Within rev-vdW-DF2, HgCdS2 (P3m1) is found to have an incompressibility of 54 GPa.
Be (Im-3m) was studied in PBE, where its incompressibility equals 122 GPa. Experimentally, Be (P63/mmc) has a bulk modulus of 120.4 GPa (300 K).
LiMg2Zn (Fm-3m) was studied in vdW-DF-C09, where its incompressibility equals 51 GPa.
L12 Fe3Pt (Pm-3m) was studied in PET-OMat-S (machine-learned potential), where its incompressibility equals 133 GPa.
Within PET-OMAD-S (machine-learned potential), B3Al2NP4 (Cm) is found to have an incompressibility of 99 GPa.
Within PBE, Al3NP2 (I-4m2) is found to have an incompressibility of 104 GPa.
CsCl-type RuSi (Pm-3m) was studied in revPBE, where its incompressibility equals 234 GPa.
Within MACE-MPA-0 (machine-learned potential), Mg4CdO5 (I4/m) is found to have an incompressibility of 142 GPa.
Within SevenNet-l3i5 (machine-learned potential), LiScVS4 (P2/m) is found to have an incompressibility of 35 GPa.
Mo2VN3 (P-6) was studied in PET-OMat-S (machine-learned potential), where its incompressibility equals 291 GPa.
Within GFN1-xTB (tight binding), Ti3CN2 (Cmcm) is found to have an incompressibility of 247 GPa.
HfSSe (P3m1) was studied in rev-vdW-DF2, where its incompressibility equals 36 GPa.
Within PET-MAD-S 1.6 (machine-learned potential), Nb4AsP3 (Cc) (Cc order with 50% unlike pairs) is found to have an incompressibility of 166 GPa.
fcc Hf was studied in optB88-vdW, where its incompressibility equals 112 GPa. As measured, Hf (hcp, P63/mmc) has a bulk modulus of 108 GPa.
La2AlNiO6 (P4/mmm) was studied in MACE-MPA-0 (machine-learned potential), where its incompressibility equals 183 GPa.
CoPtPdAg (Pmmm) was studied in EAM (force field), where its incompressibility equals 206 GPa.
Within SevenNet-l3i5 (machine-learned potential), HfSiC2 (P3m1) is found to have an incompressibility of 155 GPa.
Within PBEsol, rock-salt CdTe (Fm-3m) is found to have an incompressibility of 56 GPa. In the lab, it shows a bulk modulus of 68.7 GPa (6-coordinate, high-pressure phase).
Sr4BiSb (Cmmm) was studied in MACE-MPA-0 (machine-learned potential), where its incompressibility equals 27 GPa.
Within PET-MAD-S 1.6 (machine-learned potential), HgGeN2 (P3m1) is found to have an incompressibility of 129 GPa.
Within PET-OMAD-S (machine-learned potential), MoWO5 (Cmmm) is found to have an incompressibility of 147 GPa.
GaLuO3 (R3) was studied in MACE-MPA-0 (machine-learned potential), where its incompressibility equals 135 GPa.
Fe3CoB4 (Pm) was studied in SevenNet-l3i5 (machine-learned potential), where its incompressibility equals 247 GPa.
Within SevenNet-l3i5 (machine-learned potential), CdMgV4O8 (F-43m) is found to have an incompressibility of 146 GPa.
In2GaN3 (P3m1) was studied in PBEsol, where its incompressibility equals 146 GPa.
hexagonal close-packed Pd was studied in PBE, where its incompressibility equals 166 GPa. As measured, Pd (Fm-3m) has a bulk modulus of 180.8 GPa (300 K).
c-HfO2 was studied in SevenNet-l3i5 (machine-learned potential), where its incompressibility equals 252 GPa. Experiment gives HfO2 (PbCl2 type, Pnma) a bulk modulus of 340 GPa.
AgTlSe (Pnma) (on the lattice of AgTlTe) was studied in r2SCAN, where its incompressibility equals 24 GPa.
TaWAl10 (P312) was studied in EAM (force field), where its incompressibility equals 70 GPa.
Pb3ZrTi2O9 (Pmm2) was studied in PBEsol, where its incompressibility equals 99 GPa.
Within PET-OMat-S (machine-learned potential), HfAg3 (Pm-3m) is found to have an incompressibility of 102 GPa.
Within r2SCAN, CdHgSSe (Pmm2) is found to have an incompressibility of 55 GPa.